Computed values

| Compound | Symmetry | Functional | Remark | Formation energy [eV atom⁻¹] |
|---|---|---|---|---|
| K$_{4}$PCl | R$\bar{3}$m, no. 166 | DFT (LDA) | doubtful: it relaxed to a cell whose proportions differ from the given one's by over 8% | -0.94 |